DFT results

Within ωB97M-V/SMD//B3LYP-D4, the intermediate formed during Si–N scission of Si(CH3)(NH2)2-NHSiH3 (SiCN model cluster) by OH⁻ in water (3 further explicit waters, etchant at 1 mol/L, associative path; at this point: adduct) is found to have a Si-N WBO (bond to leaving group) of 0.72, a q_IAO(central Si) of 1.64 e, an IAO charge q(N) of the leaving atom of -1.17 e and a Si-O Wiberg bond order (new bond) of 0.47.
the second transition state in the aqueous cleavage of the Si-N bond of Si(OSiH3)(NH2)2-NHSiH3 (a cluster model of silicon oxynitride) by H3PO4 (3 further explicit waters, etchant at 1 mol/L, associative path; at this point: H transfer) was studied in ωB97M-V/SMD//B3LYP-D4, where its Si-N WBO (bond to leaving group) equals 0.78, its q_IAO(central Si) equals 1.77 e and its IAO charge q(N) of the leaving atom equals -1.16 e.
Within ωB97M-V/SMD//B3LYP-D4, the sixth transition state in the aqueous cleavage of the Si-N bond of SiF3-N(SiH3)2 (a cluster model of silicon nitride) by water (helped by HF) (3 further explicit waters, etchant at 1 mol/L, associative path; at this point: Si-N breaks) is found to have a Si-N WBO (bond to leaving group) of 0.25, a q_IAO(central Si) of 2.04 e and an IAO charge q(N) of the leaving atom of -1.13 e.
the first transition state in the aqueous cleavage of the Si-N bond of Si(NH2)3-NHSiF3 (a cluster model of silicon nitride) by water (3 further explicit waters, in pure water, associative path; at this point: Si-O forms) was studied in ωB97M-V/SMD//B3LYP-D4, where its Si-N WBO (bond to leaving group) equals 0.72, its q_IAO(central Si) equals 1.75 e, its IAO charge q(N) of the leaving atom equals -1.26 e and its Wiberg bond order of the Si–O bond being formed equals 0.14.